First-principles data

According to r²SCAN, K₂RbPS₄ [I-42m] has a hole effective mass (harmonic mean over directions) of 1.975 m_0.
At the AM05 level, LiLaPtSn [F-43m] (remark: doubtful) shows an average electron effective mass of 0.52 m_0.
At the r²SCAN level, BaCu₂B₂ [I4/mmm] shows a calculated bandgap energy of 0.00 eV.
At the PBE0-1/3 level, Fr₂TlScCl₆ [Fm-3m] shows a lowest zone-center optical phonon frequency (negative if imaginary) of -28.35 cm-1.
At the GGA-PBEsol level, BaSnN₂ [I-42d] shows an elastic stiffness constant C33 of 79.48 GPa, an elastic stiffness constant C44 of 42.02 GPa, a Poisson's ratio (Hill) of 0.335, a longitudinal wave velocity of the polycrystalline aggregate of 4.463 km/s, a polycrystalline shear wave velocity of 2.226 km/s and a Debye temperature from elastic wave velocities of 283.1 K.
At the PET-OMAD-S (machine-learned potential) level, NbRhSn [F-43m] shows a B_0 of 154 GPa.
At the HSE level, Ta₂Pd [I4/mcm] (lattice fixed to that of Ta₂Ni) shows an electronic DOS in a window of about ±0.2 eV centered on the Fermi energy of 0.694 states/eV per atom.
At the BLYP level, ordered Cd₀.₂₅Zn₀.₇₅O [P-4m2] shows an average electron effective mass of 0.09 m_0.
At the WC level, CrRu₂In [R-3m] (remark: not the ground state) shows a magnetic moment per atom of 0.00 μ_B/atom.
According to r²SCAN, dizirconium silicide (Zr₂Si) [I4/mcm] (+1.6% (001) biaxial strain, out-of-plane dimension fixed) has an electronic DOS in a window of about ±0.2 eV centered on the Fermi energy of 0.442 states/eV per atom, an energy relative to the unstrained structure of 9.572 meV atom⁻¹ and an average in-plane stress (tensile positive) of 4.782 GPa.
According to r²SCAN, scheelite-type strontium molybdate (+4.5% (100) biaxial strain) has an energy relative to the unstrained structure of 18.36 meV atom⁻¹ and an average in-plane stress (tensile positive) of 4.221 GPa.
At the HSE level, Y₂PdAg [P4/mmm] shows a B_0 of 78 GPa.
According to r2SCAN+D3(BJ), ZrPt₂SSe₅ [P3m1] (uniaxially strained by +0.75% along [0001]) (remark: without LO-TO splitting) has a highest-frequency Γ mode without LO–TO splitting of 317 cm-1.
At the r²SCAN level, LiTaPtZn [F-43m] shows an a of 6.139 Å, a ρ of 12.87 g/cc and an average distance from each atom to its closest neighbor of 2.658 Å.
At the GGA-PBEsol level, ordered Zr₀.₅Hf₀.₅V₂ [F-43m] shows a volume of 15.8 A^3/atom.
At the r²SCAN level, CoNiCuGa₂ [P3m1] shows a ρ of 8.157 g/cc, an average distance from each atom to its closest neighbor of 2.380 Å, an a of 3.928 Å, a unit-cell parameter c of 4.885 Å and a d_avg (Ga site to first-shell neighbours) of 2.466 Å.
At the GGA-PBEsol level, ordered AuIn₀.₅Al₁.₅ [P-4m2] shows a formation energy of -0.36 eV atom⁻¹.
According to GW (G0W0@r2SCAN), PbGe₄SiN₈ [R3m] has a calculated minimum vertical band gap of 2.049 eV.
According to r²SCAN, B₂NP [Pmn2₁] has a volume of 8.7 A^3/atom.
According to r2SCAN+D3(BJ)-ATM, ordered NbS₁.₂₅Se₀.₇₅ [Cm] has a volume of 20.9 A^3/atom.
According to EV93, K₂HfF₄BrCl [Cm] (at 1.5 GPa) has an ε_∞ (isotropic average) of 2.450 and a direction-averaged n(0) of 1.565.
According to GGA-PBEsol, GaPSSe₃ [P1] has a B_0 of 22 GPa.
According to AM05, Li₄HfPtO₆ [C2] has an ε_∞ (isotropic average) of 4.615 and a direction-averaged n(0) of 2.148.
At the TASK level, MnCr2SnO6 [R3] shows a magnetic moment per atom of 0.10 μ_B/atom.